Computed values

[PBEsol] InAl3Ga2N6 (Cm): atomic volume = 12 Å3/atom
[r2SCAN] NbAsP (C2/m), (100) surface, 4.0 Å film: density of states within about 0.2 eV of the Fermi energy = 0.538 states/eV per atom
[r2SCAN+D3(BJ)] rhombohedral LiNbO3 (R3c), N dopant on an O site, sublattice concentration 1/24: net spin magnetization integrated over the cell = 1 μB, largest local magnetic moment (spin contribution) = 0.634 μB
[HSE06@PBE] Na2PtH6 (sodium platinum hydride) (Fm-3m), (110) face, d_slab = 10.2 Å: calculated lowest direct bandgap = 4.683 eV
[PBEsol] gamma-CuBr (F-43m), Ni dopant on a Cu site, sublattice concentration 1/16: net spin magnetization integrated over the cell = 1.001 μB, largest local magnetic moment (spin contribution) = 0.730 μB
[PBE] ordered Hg0.6Zn0.2Cd0.2Se0.2Te0.8 (Cm): atomic volume = 34 Å3/atom
[revPBE] Si2CGe (P3m1), neutral Si-on-Ge antisite defect (site 1 of 3), simulation box of 36 atoms: density of states within about 0.4 eV of the Fermi energy = 0.184 states/eV per atom
[PBEsol] Sc3In2GaN6 (scandium indium gallium nitride) (C2/m) (remark: doubtful: it includes the strain energy of another functional's geometry): formation enthalpy = -1.1 eV atom⁻¹
[PBE] MoGeSi (I4mm), neutral Ge vacancy, relative to the pure elements, supercell of 27 atoms: formation enthalpy = 2.4 eV
[HSE06] 6H-SiC (P63mc), N dopant on a C site (site 2 of 3), 4.17% N-doped: calculated largest energy gap near the Fermi level = 2.115 eV, calculated energy separation between the highest filled and lowest empty states = 0.000 eV [experiment: undoped SiC (6H, P63mc): band gap = 2.86 eV (300 K)]
[r2SCAN+rVV10] CsFeS2 (Imm2), N substituting for S (6-fold site), 1 in 16: net spin magnetization integrated over the cell = 1 μB, largest local magnetic moment (spin contribution) = 3.296 μB
[revPBE] CoB (cobalt boride) (Pnma), (100) face, d_slab = 10.2 Å (remark: doubtful: it includes the strain energy of another functional's geometry): surface energy per unit area = 2.8 J m⁻²